Ag4Mn3O8(10-11) (R32) was studied in r2SCAN+U (remark: may be polar), where its surface formation energy equals 0.92 J m⁻².

Pb3Tb14Se24 (C2) was studied in r2SCAN+rVV10 (remark: without LO-TO splitting), where its maximum zone-center phonon frequency (no LO-TO splitting) equals 204 1/cm.

Within r²SCAN, A-site-ordered perovskite LaCu3Fe4O12 is found to have a crystallographic density D_x of 6.25 g/cc, a formation energy with respect to competing phases of -4 meV/atom, a cohesive energy of 5.00 eV per atom and an electronic density of states at the Fermi level N(E_F) of 0.16 per eV per atom.

Within r2SCAN+U, CuCo2SiO5 (C2/m) is found to have a min ω_opt(Γ) of 53 1/cm.

Within r²SCAN, Ho2SbO2 (I4/mmm) is found to have a G-modulus of 38 GPa and a Young's modulus E of 100 GPa.

KSr(CO3)F (P-6m2) was studied in r²SCAN, where its G-modulus equals 24 GPa and its Young's modulus E equals 62 GPa.

wurtz-stannite Ag2CdGeS4 was studied in DD-RSH-CAM with spin-orbit coupling, where its theoretical E_gap equals 2.26 eV. In experiments on Ag2CdGeS4 (orthorhombic, Pna2_1, Pna21), the band gap is 2.32 eV.

Ag3SbS4 (Pmn21) was studied in DD-RSH-CAM with spin-orbit coupling, where its theoretical E_gap equals 1.54 eV.

Within r2SCAN+rVV10, BiAlTeO6 (P312) is found to have a compression modulus of 159 GPa.

Mg2CdO3 (Immm) was studied in r2SCAN+rVV10, where its conduction-band density of states effective mass equals 0.30 m0, its hole DOS mass equals 3.84 m0, its smallest principal value of the conduction-band effective mass tensor equals 0.29 m0, its m*_e along the heaviest axis equals 0.32 m0, its absolute CBM offset between spin channels equals 0.00 eV and its minimum splitting between the top two valence bands near the VBM equals 0.57 eV.

Within r²SCAN, Pd3P (I-4) is found to have a theoretical E_gap of 0.00 eV. In experiments on Pd3P (Fe3C type, oP16, Pnma), the band gap is 0 eV (a metal, no gap).

Within Boltzmann equation in the hybrid HSE06, Ag2HgSnTe4 (I-42m) (temperature: 300) (remark: k-mesh untested) is found to have a HSE06-BTE ⟨κ_l⟩ at 300 K of 1.18 W/mK, a lattice thermal conductivity along the least conductive direction at 300 K (BTE, HSE06) of 1.15 W/mK and a highest-to-lowest directional ratio of lattice thermal conductivity κ_l at 300 K obtained by solving the BTE with HSE06 of 1.04.

Within an independent-particle absorption spectrum (r2SCAN+rVV10, shifted to G0W0's gap), pyrochlore Mn2In2O7 (gap: G0W0, wavelength: 589, thickness: 30) is found to have a theoretical blueshift of the optical absorption onset from the electronic band gap of 1.22 eV, an optical constant n at 589 nm of 2.66 and a Δn at 589 nm of 0.000.

Within time-dependent r2SCAN, AgHg2AlS4 (I-42m) is found to have a main peak position of the TDDFT energy-loss function of 17.8 eV.

CdAl4As4Se (R3m) was studied in HSE, where its theoretical direct gap E_g^dir equals 2.34 eV, its crystallographic density D_x equals 4.16 g/cc and its formation energy with respect to competing phases equals 13 meV/atom.

wolframite-type MgWO4 (P2/c) was studied in r²SCAN, where its ΔE_f equals -2.67 eV per atom. When MgWO4 (P2/c) is measured, the formation enthalpy is -1515.1 kJ/mol (298 K).